Calculated properties

compound & space group & system & method & remark & carbon-13 contact hyperfine coupling [MHz] & ¹³C anisotropic hyperfine parameter b (A∥ = a + 2b) [MHz] & net unpaired spin inside the atomic Voronoi polyhedron [electrons] \\
\hline
3C-silicon carbide & F-43m & vacancy-vacancy pair (V_C–V_Si), 3C polytype, charge +1, spin 3/2, about C3v symmetry, nucleus: C with 4 Si at 1.88 to 1.89 Å, 2.92 Å from the atom with the most spin, mean of 6 alike & PBEsol on HSE06 geometries & a state with opposed spins is lower; not HSE06's ground state & 4.85 & 1.75 & 0.049 \\